First-principles data

regular Si atom (as a self-trapping site) near the interface of monoclinic HfO2(001) on amorphous SiO2, at a depth of 0.6 Å in amorphous SiO2 from interface 1, 4-fold coordinated by O by HSE06 (remark: one site in one model; a metastable level; the carrier is trapped on other atoms nearby; this method missed its lab check) -> vertical level above the valence band of monoclinic HfO2, charge -1 to 0 4.49 eV, ionic relaxation energy in charge state 0 after a vertical transition from charge state -1 1.19 eV, total mass-weighted displacement, 0/-1 3.4 amu^½ Å